Crystal & Space group & System & Functional & Remark & Substitution energy E$_{sub}$ [eV] \\
\hline
IrRh$_3$ & I4/mmm & Ru at the Rh position (Ru$_\text{Rh}$) (site 1 of 2), 1 in 24 & HSE06 hybrid DFT & doubtful: it includes the strain energy of another functional's geometry & 0.13 \\
Ge$_2$Si$_{13}$C & Cm & P at the Si position (P$_\text{Si}$) (site 13 of 13), 1 in 39 & HSE06 hybrid DFT & doubtful: it includes the strain energy of another functional's geometry & 0.07 \\